HISS run on an O vacancy near the interface of amorphous Al2O3 on amorphous SiO2, 0.6 Å into the amorphous Al2O3 from interface 1 (remark: one site in one model; shallow levels aren't counted; a lower structure may be missing) finished: stable charge state at the a-Al2O3 VBM = 2 e, thermodynamically stable charge state for E_F at the a-Al2O3 CBM = 0.00 e